DFT results

Task: estimate the LDA result for ZrAlC2 (space group P4/mmm).
Answer: volume 11.3 Å³/atom

Q: What does HSE06 give for IrPdNi2Ge2 (space group P4mm)?
A: The volume is 13.1 Å³/atom.